First-principles data

crystal  space group  system  method  surface energy σ [J m-2]
monoclinic ZrTiO$_{4}$ (010) surface  P2$_{1}$/m, #11  3.8 Å film  r²SCAN  0.51
trigonal InAlSb$_{2}$ (11$\bar{2}$0) surface  P3m1, #156  8.9 Å film  PBEsol  0.45